DFT results

At the RPBE level, an isolated Rh adatom at an In-alloyed A-type step edge on Rh(111) (In in alternate edge sites) (remark: the added element's arrangement is assumed) shows an energy at the lower step edge relative to the terrace of -1.020 eV.